Compound	Space group	Theory	Remark	Result
Dy6IrO12	R-3	r²SCAN	-	spacing between the uppermost valence band and the next one of like spin 0.02 eV
Np3NaRb2O12	R-3m	r²SCAN	-	energy above the hull (EAH) 66 meV/atom; cohesive energy 5.33 eV atom⁻¹; density 5.62 g/cm³; heat of formation with spin-orbit effects included -2.617 eV atom⁻¹
Bi(SeO3)Cl	P212121	HSE	-	computed band gap Eg 4.7 eV
SnSrTe2	P4/mmm	r2SCAN+rVV10	-	mean Bader charge on strontium atoms 1.46 e; mean Bader charge on tin atoms 0.71 e; mean Bader charge on tellurium atoms -1.09 e
ZrCo5Ga7	Imm2	r²SCAN	metallic, and in good metals electrons carry most of the heat	Pugh's ductility index (B/G) 1.84; P-wave velocity VP 5.46 km s⁻¹; transverse sound velocity 3.07 km s⁻¹; average elastic wave velocity vm 3.41 km s⁻¹; θ_Debye 426 K; minimal lattice thermal conductivity (k_min) 1.1 W/(m K)
Ca2RhAg	P4/mmm	r²SCAN	-	shear modulus μ 26.4 GPa; Young modulus 68.1 GPa; Poisson's ratio (μ) 0.29; density 5.45 g/cm³; inverse volume compressibility 53.9 GPa; A^U 0.12
BiNdO4	P2/c	r2SCAN shifted to the HSE06 gap	4f levels left out	computed onset energy in excess of the band gap Eg 0.10 eV; direct absorption onset at α = 10 μm⁻¹ 2.95 eV; direct optical absorption coefficient α at λ = 589 nm 0.00 per μm; ideal solar cell efficiency η (thickness L = 0.5 μm, direct absorption) 15.6 %
CuErBaTe2Se	Cmcm	r2SCAN+rVV10	-	me* along a 0.27 m₀; electron effective mass along the b axis 0.61 m₀; c-axis electron effective mass 0.74 m₀